When titanium on the silicon site complexed with chlorine on the carbon site in 4H-CSi (space group P6_3mc, hexagonal) (4H polytype, charge 0, spin 1/2, on the quasi-cubic site of C and the quasi-cubic site of Si, about Cs symmetry, nucleus: C with 4 Si at 1.87 to 1.89 Å, 4.05 Å from the atom with the most spin, mean of 2 alike) is calculated with DFT-HSE06 (remark: the ground state is unsure), the isotropic ¹³C hyperfine coupling a is 11.9 MHz, the axial ¹³C hyperfine coupling b (A∥ = a + 2b) is 0.96 MHz, the net spin on the atom (in its Voronoi cell) is 0.009 electrons, the net s spin on the atom (in its PAW sphere) is 0.002 electrons and the net p spin on the atom (in its PAW sphere) is 0.004 electrons. We ran DD-PBE0 on HSE06 geometries on substitutional sodium in diamond (C) (charge -1, spin 1, about C2v symmetry, nucleus: C with 3 C at 1.47 Å and 1 Na at 1.93 Å, 3.09 Å from the atom with the most spin, mean of 2 alike) and found that its isotropic ¹³C hyperfine coupling a is 11.9 MHz, its axial ¹³C hyperfine coupling b (A∥ = a + 2b) is 8.14 MHz and its net spin on the atom (in its Voronoi cell) is 0.131 electrons.